Computed values

Cs substituting for Ba in 2H-BaNiO3 (space group P63/mmc) (1 in 6) was studied in r2SCAN, where its unit cell dimension a equals 5.716 Å, its unit-cell edge length c equals 4.794 Å, its average of the 12 shortest interatomic distances from the doping site equals 3.017 Å and its relative change in mean atomic volume equals 2.688 %.